Simulation summary

formula; space group; case; functional; remark; result
chalcopyrite ZnSnAs2; I-42d; (110) surface, 6.2 Å film; r²SCAN; -; CBM depth below vacuum 4.85 eV
C40 niobium disilicide; -; (0001) surface plane, 13.2 Å thick; PBE; -; surface energy per unit area 2.27 J/m^2
NiAl2; P-3m1; neutral vacant nickel site, nickel-rich, 27 atoms/cell; r²SCAN; -; formation energy E_f 1.71 eV
SnGeSeTe; R3m; -; PBEsol; doubtful: the gap is so narrow that the bands may be inverted; electron effective mass 0.11 m_e